According to PBEsol, IrNiGeSi [Pm] (-1.5% biaxial strain in the (001) plane) has a DOS within ~0.2 eV of EF of 0.341 states/eV per atom, a strain-induced change in total energy of 6.015 meV atom⁻¹ and an average of the two in-plane principal stresses (tension taken as positive) of -4.655 GPa.
At the PBE level, CSi9 [Cm] (-2.4% [001] uniaxial strain) shows a DOS within ~0.2 eV of EF of 0.043 states/eV per atom, a strain-induced change in total energy of 6.775 meV atom⁻¹ and an axial stress under uniaxial loading (tensile positive) of -4.975 GPa.
At the LDA level, PdIn [Pm-3m] (-1% uniaxial strain along [110]) shows a DOS within ~0.2 eV of EF of 0.357 states/eV per atom and a mean magnitude of the group velocity on the Fermi surface of 10.21 10⁵ m/s.
According to PBEsol, sudburyite (PdSb) has a DOS within ~0.2 eV of EF of 0.461 states/eV per atom, a mean magnitude of the group velocity on the Fermi surface of 7.578 10⁵ m/s, a direction-averaged ωp of 6.780 eV, an in-plane Drude plasma frequency of 6.853 eV, a Drude ħω_p (c-axis component) of 6.632 eV and a directionally averaged resistivity–mean free path product of 10.14 10⁻¹⁶ Ω m².
At the PBE level, BaCaMn2O6 [P4/mmm] (biaxially strained by +1.5% in the (001) plane) (remark: not the ground state; doubtful) shows a DOS within ~0.2 eV of EF of 0.303 states/eV per atom and a spin polarization ratio near the Fermi energy of 93.18 %.
According to PBE, PtRu3 [R-3m] ([1-100] axis strained by -4.5%, remaining dimensions unchanged) has a DOS within ~0.2 eV of EF of 0.964 states/eV per atom, a mean magnitude of the group velocity on the Fermi surface of 5.346 10⁵ m/s, a strain-induced change in total energy of 58.21 meV atom⁻¹ and an axial stress under uniaxial loading (tensile positive) of -31.10 GPa.
At the optB88-vdW level, PtZnGe2 [P-3m1] shows a DOS within ~0.2 eV of EF of 0.418 states/eV per atom and a mean magnitude of the group velocity on the Fermi surface of 7.544 10⁵ m/s.
At the PBE level, RuCu [Pm-3m] (at p = 12 GPa) shows a DOS within ~0.2 eV of EF of 1.194 states/eV per atom and a mean magnitude of the group velocity on the Fermi surface of 3.935 10⁵ m/s.